Simulation summary

## V2Si2O7 (No. 2)
r2SCAN+rVV10 results
volumetric mass density: 3.81 g/cm^3
decomposition energy (negative if stable): 56 meV/atom
cohesive energy of the solid: 6.43 eV atom⁻¹